First-principles data

compound & space group & case & theory & result \\
\hline
indium yttrium nitride (InYN₂) & R3m & - & BLYP & enthalpy of formation -0.71 eV/atom \\
wurtzite InN & P6₃mc & (101̄0) biaxial strain, ε∥ = +3%, ε⊥ = 0 & PBEsol & minimum optical phonon frequency ω_min at the Γ point (imaginary modes negative) 85.04 cm^-1 \\
ZnSnF6 & Pm & -3% biaxial strain in the (100) plane & PBE & strain energy per atom 9.725 meV atom⁻¹; mean in-plane normal stress in the tension-positive convention -3.755 GPa \\
Ge₇Si & Cmm2 & -1% biaxial strain parallel to (001) & Tersoff (force field) & strain energy per atom 2.478 meV atom⁻¹; mean in-plane normal stress in the tension-positive convention -1.829 GPa \\